Calculated properties

At the r²SCAN level, Hf (space group P63/mmc, #194) shows a resistivity ρ_a at room temperature of 52 μΩ cm and a ρ (I ∥ c) at room temperature of 53 μΩ cm. In the lab, Hf (hexagonal, P63/mmc) shows a resistivity of 32 μΩ cm (single crystal, in the basal plane, 273 K) and a resistivity of 32.7 μΩ cm (single crystal, along c, 273 K).
At the r²SCAN level, RuP3 (space group P-1, #2) shows an ion-clamped dielectric constant of 15.6, an ionic dielectric constant of 5.05, a refr. index of 3.95, a birefringence of 0.198, an electronic zero-frequency reflectivity R(0) of 0.355 and an optical polarizability of 12.1 Å³ per formula unit.
At the r²SCAN level, Cs2ZrMo3O12 (space group C2/c) shows a static dielectric constant ε_0 of 8.2.
At the r²SCAN level, Mn2Ca2O2SeS (space group Cm, #8) shows a mean Ca on-site force constant of 101 N/m, a mean Mn on-site force constant of 144 N/m, a mean O on-site force constant of 160 N/m, a mean Se on-site force constant of 106 N/m and a mean S on-site force constant of 96 N/m.
At the r2SCAN+U and HSE06 level, Ba3Mo2O18P4 (space group P-1, #2) shows a maximum polar-mode LO frequency ω_LO of 1173 cm⁻¹.
At the r²SCAN level, CsHSeO4 (space group P21/c, #14) shows a phonon contribution to the Helmholtz free energy (T = 50 K) of 96 meV per atom, a phonon contribution to the Helmholtz free energy (T = 100 K) of 92 meV per atom, a phonon contribution to the Helmholtz free energy (T = 200 K) of 75 meV per atom, a phonon contribution to the Helmholtz free energy (T = 298 K) of 51 meV per atom, a phonon contribution to the Helmholtz free energy (T = 600 K) of -54 meV per atom and a phonon contribution to the Helmholtz free energy (T = 1000 K) of -243 meV per atom.
At the HSE06 with spin–orbit coupling level, hole transport in C8H10CdK2N2 (space group C2/c, #15) shows a maximum power factor divided by relaxation time at room temperature of 6.6 ×10¹⁰ W/(m K² s), a maximum power factor divided by relaxation time at 600 K of 9.3 ×10¹⁰ W/(m K² s) and a maximum power factor divided by relaxation time at 900 K of 11 ×10¹⁰ W/(m K² s).
According to r²SCAN, Ba2KP5O15 (space group Pc, #7) (remark: without LO-TO splitting) has a highest Γ-point phonon frequency of 1288 cm⁻¹.
According to r2SCAN+rVV10, Ga2BaSe2S2 (space group Cccm, #66) has a shortest Ga–S distance of 2.30 Å, a shortest Ga–Se distance of 2.39 Å and a shortest Ba–Se distance of 3.31 Å.
At the r²SCAN level, Ir7Mg4As6 (space group Im-3m, #229) shows an α_V/3 at 100 K of 7.3 10⁻⁶/K, an α_V/3 at 200 K of 10.0 10⁻⁶/K, an α_V/3 at room temperature of 10.7 10⁻⁶/K, an α_V/3 at 400 K of 11.0 10⁻⁶/K, an α_V/3 at 500 K of 11.2 10⁻⁶/K and an α_V/3 at 700 K of 11.3 10⁻⁶/K.
According to r2SCAN+U+rVV10, V3OF11 (space group P21) has a spontaneous polarization of 21.6 μC/cm2 and an upper limit of the energy barrier to polarisation reversal of 21.2 meV per atom.
According to r²SCAN, IrMgO4 (space group Pnc2, #30) (remark: without LO-TO splitting) has a highest Γ-point phonon frequency of 743 cm⁻¹.
At the r2SCAN+U+rVV10 level, VHfBr6 (space group P-31m, #162) (evaluated at temperature T = 300 K) shows a lattice thermal conductivity κ_L of 2.8 W/(m K), a lattice thermal conductivity κ_l in the absence of isotopic disorder of 2.8 W/(m K), a lattice thermal conductivity κ_L for 100 nm grains of 1.9 W/(m K), a lattice contribution to the thermal diffusivity of 2.1 mm²/s, a C_V of 1.33 MJ/(m³ K) and a specific-heat-weighted anharmonic phonon linewidth in percent of frequency of 2.2.
According to r²SCAN, ZnAg2SiO4 (space group I-4, #82) has a square root of the c-axis mean-square displacement (MSD) of Ag at 298 K of 0.200 Å, an rms displacement of Ag perpendicular to c at 298 K of 0.138 Å, a square root of the c-axis mean-square displacement (MSD) of Zn at 298 K of 0.110 Å, an rms displacement of Zn perpendicular to c at 298 K of 0.109 Å, a square root of the c-axis mean-square displacement (MSD) of Si at 298 K of 0.098 Å and an rms displacement of Si perpendicular to c at 298 K of 0.092 Å.
At the r2SCAN+U level, TaInMn2O6 (space group R3, #146) shows a mean Mn on-site force constant of 136 N/m, a mean In on-site force constant of 263 N/m, a mean Ta on-site force constant of 463 N/m and a mean O on-site force constant of 193 N/m.
According to r2SCAN with spin–orbit coupling, hole transport in In2MgS4 (space group Fd-3m, #227) has a S (300 K, doping 1e+18 cm⁻³) of 760 μV K⁻¹, a S (300 K, doping 1e+19 cm⁻³) of 563 μV K⁻¹, a S (300 K, doping 1e+20 cm⁻³) of 369 μV K⁻¹ and a S (300 K, doping 1e+21 cm⁻³) of 189 μV K⁻¹.
At the r2SCAN with spin–orbit coupling level, Mg3LaSb3 (space group R-3, #148) (remark: The undoped crystal's own electrons and holes change the coefficient by 10 μV/K or more up to 10¹⁸ per cm³ at 900 K, and the second set's often at heavier doping and lower temperature too. Those values hang on the gap, and on giving electrons and holes the same relaxation time. r2SCAN usually makes a gap too narrow. HSE06 gives these bands a gap of 0.97 eV) shows an undoped Seebeck coefficient at 600 K in the density-of-states scattering model of 696 μV K⁻¹ and an undoped Seebeck coefficient at 900 K in the density-of-states scattering model of 446 μV K⁻¹.
According to r2SCAN+U, Mn2Ba2O5 (space group Pbam, #55) has a per-axis rms displacement of Ba atoms from equilibrium at 0 K of 0.034 Å, a per-axis rms displacement of Mn atoms from equilibrium at 0 K of 0.037 Å and a per-axis rms displacement of O atoms from equilibrium at 0 K of 0.058 Å.
According to r2SCAN+rVV10, Al2Se2S (space group C2/m, #12) has a specific isochoric heat capacity c_v at T = 298 K of 0.455 kJ/(kg K).
According to r2SCAN+U and HSE06, MnGeO3 (space group C2/c) has a wavenumber ν̃ of the most intense IR line of 732 cm⁻¹, an IR intensity of the most intense mode of 553 km/mol, an IR intensity summed over all modes of 2993 km/mol and a maximum polar-mode LO frequency ω_LO of 869 cm⁻¹.
At the r²SCAN level, IrAsS (space group Pca21, #29) (evaluated at temperature T = 600 K) shows a phonon frequency below which 50% of the heat is carried for a grain size of 100 nm of 95 cm⁻¹ and a phonon frequency below which 90% of the heat is carried for a grain size of 100 nm of 153 cm⁻¹.
At the HSE06 level, the XPS Ba 3d5/2 signal of Nb2BaO6 (space group C2221, #20) shows a BE relative to the VBM of 773.17 eV.
According to r²SCAN, Sc4C3 (space group I-43d, #220) has a Fröhlich α (electrons) of 0.396, a binding energy of the electron polaron of 23 meV, a hole Fröhlich parameter α_h of 0.306, a binding energy of the hole polaron of 18 meV, an effective mass of the hole polaron of 0.22 mₑ and an average longitudinal optical (LO) phonon energy of 58 meV.
According to r2SCAN+U, BaCrAs2O8 (space group C2/m, #12) (evaluated at temperature T = 300 K) has a lattice thermal conductivity κ_L of 2.6 W/(m K), a lattice thermal conductivity κ_l in the absence of isotopic disorder of 2.6 W/(m K), a lattice thermal conductivity κ_L for 100 nm grains of 2.2 W/(m K), a lattice contribution to the thermal diffusivity of 1.2 mm²/s, a C_V of 2.14 MJ/(m³ K) and a specific-heat-weighted anharmonic phonon linewidth in percent of frequency of 3.2.
At the HSE06 with spin–orbit coupling level, AlCuTeSe (space group I212121, #24) shows an intrinsic carrier density at 900 K of 7.3e+14 per cm³.
At the r2SCAN+U level, FeCuP2O7 (space group P1, #1) (remark: without LO-TO splitting) shows a highest Γ-point phonon frequency of 1140 cm⁻¹.
According to r²SCAN, half-Heusler BiNiTm (evaluated at temperature T = 600 K) has a cubic anharmonic force as a percentage of the harmonic force at classical thermal displacements of 21, a four-phonon scattering as a percentage of all scattering of heat-carrying phonons of 12 and a Wigner coherence term as a percentage of total κ_L of 2.
According to HSE06 with spin–orbit coupling, electrons in Ba2PbUO6 (space group Fm-3m) (remark: The electrons are so heavy that they may hop rather than move in bands, which the calculation assumes) has a S (300 K, doping 1e+18 cm⁻³) of -831 μV K⁻¹, a S (300 K, doping 1e+19 cm⁻³) of -634 μV K⁻¹, a S (300 K, doping 1e+20 cm⁻³) of -436 μV K⁻¹ and a S (300 K, doping 1e+21 cm⁻³) of -237 μV K⁻¹.
According to r2SCAN with spin–orbit coupling, hole transport in Au2BaGeTe4 (space group I222, #23) (remark: The undoped crystal's own electrons and holes change the coefficient by 10 μV/K or more up to 10¹⁹ per cm³ at 300 K, up to 10²⁰ at 600 K and up to 10²⁰ at 900 K, and the second set's often at heavier doping and lower temperature too. Those values hang on the overlap, and on giving electrons and holes the same relaxation time. r2SCAN can close a real gap. HSE06 gives these bands a gap of 0.11 eV) has a S (600 K, doping 1e+18 cm⁻³) of 10 μV K⁻¹, a S (600 K, doping 1e+19 cm⁻³) of 21 μV K⁻¹, a S (600 K, doping 1e+20 cm⁻³) of 85 μV K⁻¹ and a S (600 K, doping 1e+21 cm⁻³) of 32 μV K⁻¹.
At the r2SCAN+rVV10 level, Al2MgSe4 (space group R-3m, #166) (evaluated at temperature T = 300 K) shows a cubic anharmonic force as a percentage of the harmonic force at classical thermal displacements of 18, a four-phonon scattering as a percentage of all scattering of heat-carrying phonons of 9 and a Wigner coherence term as a percentage of total κ_L of 1.
At the r²SCAN level, BaSr2MoN4 (space group Pmn21) (remark: signs depend on the cell's orientation) shows a piezo constant e15 of 0.26 C/m2, a piezo constant e24 of 0.29 C/m2, a piezo constant e31 of 0.59 C/m2, a piezo constant e32 of 0.47 C/m2 and a piezo constant e33 of -0.89 C/m2.
At the r²SCAN level, Zn4B2S6O25 (space group P-3) shows a wavenumber ν̃ of the most intense IR line of 1151 cm⁻¹, an IR intensity of the most intense mode of 5019 km/mol, an IR intensity summed over all modes of 28454 km/mol and a maximum polar-mode LO frequency ω_LO of 1477 cm⁻¹.